At the HSE level, an orthorhombic Ga₂MnWO₈(010) slab (space group Cmmm, #65) (10.0 Å thick film) shows a net magnetization of 0.25 μB per atom.
At the MACE-MPA-0 (machine-learned potential) level, hexagonal Ni₅Al (space group P-62m, #189) shows an elastic constant C44 of 57.34 GPa, a Poisson's ratio (Voigt–Reuss–Hill average) of 0.327, an aggregate compressional wave velocity VP of 5.820 km/s, a speed of sound (shear waves, polycrystal) of 2.949 km/s and a Debye temperature ΘD from the average sound velocity of 439.8 K.
According to SevenNet-0 (machine-learned potential), Fe substituting for Ga in rock-salt GaTe (space group Fm-3m) (1 in 27) has a substitution energy of 0.41 eV.
At the r²SCAN level, a monoclinic Fe₂Co₃Pt₄(001) slab (space group C2/m, #12) (15.0 Å thick film) shows a surface energy of 2.25 J/m^2.
According to GFN1-xTB (tight binding), NbMoS2Se2 (space group Pmm2) has a mean density of states in a window of roughly ±0.4 eV centred on EF of 0.814 states/eV per atom.
At the DFT-LDA level, a neutral Ag vacancy (site 1 of 2) in Ag2CdSnS4 (space group Pm) (32-atom cell, from the pure elements) shows a defect formation enthalpy ΔHf of 0.80 eV.
At the HSE level, the neutral V_Al defect (site 2 of 2) in monoclinic Sc₂HfNiCu₂Al₃ (space group Cm, #8) (27-atom supercell, referenced to the pure elements) (remark: doubtful: it includes the strain energy of another functional's geometry) shows a defect formation enthalpy ΔHf of 2.93 eV.
At the HSE level, an orthorhombic Sc₄ZrN₅(010) slab (space group Immm, #71) (4.5 Å thick film) (remark: doubtful: it includes the strain energy of another functional's geometry) shows a surface energy of 1.45 J/m^2.
At the HSE level, the Na_Bi defect (site 2 of 2) in rhombohedral BaBiO₃ (space group R-3, #148) (1-in-8 replacement) shows a substitution energy of 0.25 eV.
According to GGA-PBEsol, a tetragonal BeCdO₂(110) slab (space group I-42d, #122) (8.2 Å thick film) has a conduction band minimum below the vacuum level of 4.28 eV.
According to r2SCAN+rVV10, orthorhombic V₁₅Co (space group Cmmm, #65) has a mean density of states in a window of roughly ±0.4 eV centred on EF of 1.370 states/eV per atom.
At the HSE level, a hexagonal TaMnGe(10-10) slab (space group P-62m, #189) (5.6 Å thick film) (remark: doubtful) shows an electron work function of 4.46 eV.
At the GAM level, GaAl2C (space group P63/mmc) (remark: doubtful: it includes the strain energy of another functional's geometry) shows a formation energy from the elements of 0.41 eV per atom.
According to DFT-LDA, Sc4Co2Au (space group R-3m) has a mean density of states in a window of roughly ±0.2 eV centred on EF of 0.582 states/eV per atom.
At the r²SCAN level, monoclinic Sr₃CaZr₄N₈ (space group C2/m, #12) shows a formation energy from the elements of -1.35 eV per atom.
According to r²SCAN, a monoclinic MgV₂O₆(001) slab (space group C2/c, #15) (10.8 Å thick film) has a theoretical smallest valence-to-conduction band gap at the same k-point of 3.091 eV.
At the optB88-vdW level, the Hf_Zr defect in hexagonal ZrIr₃B₄ (space group P6₃/m, #176) (Hf doping level: 25%) shows a mean density of states in a window of roughly ±0.4 eV centred on EF of 0.272 states/eV per atom.
At the GGA-PBEsol level, Cs3TaS2Se2 (space group Fmm2) shows a Debye temperature ΘD from the average sound velocity of 115.1 K.
At the GGA-PBEsol level, the neutral Pu_Sr defect in rhombohedral SrPuO₄ (space group R-3m, #166) (24-atom supercell) shows a mean outward NN displacement Δr around the defect of -0.220 Å and a maximum host-atom displacement Δr_max of 0.237 Å.
According to rMS-RPBEl, a neutral Ca interstitial in SrCa3Au4 (space group P4/mmm) (32-atom cell, from the pure elements) (remark: doubtful: it includes the strain energy of another functional's geometry) has a defect formation enthalpy ΔHf of 3.23 eV.
At the HSE level, the Sn_Al defect in monoclinic ScInAlN₃ (space group P2/m, #10) (1-in-4 replacement) (remark: doubtful: it includes the strain energy of another functional's geometry) shows a substitution energy of 4.10 eV.
At the PET-OMAD-S (machine-learned potential) level, hexagonal SrAg₃Al₂ (space group P6/mmm, #191) shows an isotropic shear modulus μ (Hill approximation) of 32.74 GPa, a Young's modulus (Voigt–Reuss–Hill average) of 85.08 GPa, an elastic constant C11 of 100.5 GPa, an elastic constant C12 of 46.13 GPa, an elastic constant C13 of 53.78 GPa and an elastic constant C33 of 137.4 GPa.
According to DFT-LDA, a cubic SrAgBi(110) slab (space group F-43m, #216) (12.5 Å thick film) has an ionization energy of 3.89 eV.
According to r²SCAN, the neutral Oᵢ defect in trigonal Ta₄Al₂CN (space group P-3m1, #164) (32-atom supercell) has a maximum host-atom displacement Δr_max of 0.062 Å.
At the PET-OMAD-S (machine-learned potential) level, the Bi_Ag defect (site 1 of 2) in 4H-Ag (1-in-48 replacement) shows a substitution energy of 0.55 eV.
At the DFT-LDA level, a rhombohedral Ag₄In(10-11) slab (space group R-3m, #166) (7.7 Å thick film) (remark: doubtful: it includes the strain energy of another functional's geometry) shows a surface energy of 0.89 J/m^2.
At the SOGGA level, a hexagonal Mg₃Y₃CuSi₂(10-10) slab (space group P-62m, #189) (18.5 Å thick film) (remark: doubtful: it includes the strain energy of another functional's geometry) shows a surface energy of 1.48 J/m^2.
At the HSE level, tetragonal Sn₄BiTe₅ (space group I4/m, #87) shows a mean density of states in a window of roughly ±0.2 eV centred on EF of 0.399 states/eV per atom.
According to HSE, the neutral V_Sr defect in tetragonal SrCuGaN (space group P4/nmm, #129) (32-atom supercell) has a mean density of states in a window of roughly ±0.4 eV centred on EF of 0.170 states/eV per atom.
At the HSE level, an A-type Tb₂O₃(0001) slab (5.8 Å thick film) (remark: doubtful) shows a conduction band minimum below the vacuum level of 2.11 eV.
At the MACE-MPA-0 (machine-learned potential) level, tetragonal Nb₂Ir₆Al₃Si (space group I4mm, #107) shows a bulk modulus K of 273 GPa.
At the HSE level, the neutral V_Pb defect (site 1 of 3) in trigonal Pb₃Zr₂TiO₉ (space group P3m1, #156) (30-atom supercell) shows a theoretical largest energy gap near the Fermi level of 3.851 eV, a theoretical energy of the lowest unoccupied state relative to the highest occupied state of 0.000 eV, a total magnetic moment per cell of 2 μ_B and a highest spin magnetic moment among all atomic sites of 0.256 μ_B.